DFT results

Na2V2O3F2 (C2/m)
functional: PBE+U
largest spin moment on one atom: 1.840 μB

CoCl$_2$, 2D sheet, in-plane ε$_{xx}$ = ε$_{yy}$ = +3.6%
functional: DFT-LDA
largest spin moment on one atom: 2.382 μB
energy relative to the unstrained cell: 14.32 meV/atom
mean in-plane stress, positive in tension: 1.847 N/m

BiVS4 (P2/m), +0.75% uniaxial strain along [010]
functional: PBE+D3(BJ)
largest spin moment on one atom: 0.210 μB
energy relative to the unstrained cell: 0.293 meV/atom
uniaxial stress, positive in tension: 0.713 GPa

CaMnO3 (I4/mcm)
functional: r2SCAN meta-GGA
largest spin moment on one atom: 2.716 μB
measured: CaMnO3 (orthorhombic perovskite, Pnma): ordered moment = 2.75 μB (for Mn)

PbMnPtO$_4$ (Pbam)
functional: r2SCAN meta-GGA
largest spin moment on one atom: 4.490 μB

BaMn$_2$B$_2$O$_6$ (I4/mcm)
functional: r2SCAN meta-GGA
largest spin moment on one atom: 4.510 μB

MnCr$_2$O$_4$ (Fd$\bar{3}$m), in the unit cell of CuCr$_2$O$_4$
functional: HSEsol
largest spin moment on one atom: 3.897 μB

Sr$_2$MnFeO$_5$ (Fmmm)
functional: r2SCAN meta-GGA
largest spin moment on one atom: 3.930 μB

magnetite (Fe3O4) (Fd-3m)
functional: HSE06 hybrid DFT
largest spin moment on one atom: 4.004 μB
measured: ordered moment = 3.82 μB (for Fe, A site, polarized neutron diffraction)

Li4Co3OF8 (Cm), -2% biaxial strain in the (100) plane
functional: WC
largest spin moment on one atom: 2.661 μB

Cs$_2$LiNi$_3$F$_{12}$ (C2/m)
functional: r2SCAN meta-GGA
largest spin moment on one atom: 0.920 μB

Fe$_9$Rh$_3$B$_4$ (Pm)
functional: DFT (PBE)
largest spin moment on one atom: 2.500 μB